Simulation summary

We ran DFT (r2SCAN) on Mn5Si3O12 in Ia-3d and found that its bulk modulus B is 153 GPa. In experiments on Mn5Si3O12 (Ia-3d), the bulk modulus is 151.6 GPa (garnet, single crystal, K0' = 6.4, high-pressure X-ray diffraction).